Calculated properties

[r²SCAN] bulk SiGe (F-43m) in which 1.56% of the silicon sites are occupied by boron (impurity density 3.7×10²⁰ cm⁻³), ordered alloy, periodic array of neutral dopants, at the undoped r2SCAN lattice, no spin-orbit coupling (remark: the same calculation in HSE06 missed its lab check): optical effective mass of the undoped host at the same hole concentration in the rigid-band approximation = 0.298 m_0, unscreened plasma energy of the undoped host in the rigid-band approximation at the same hole concentration = 1.30 eV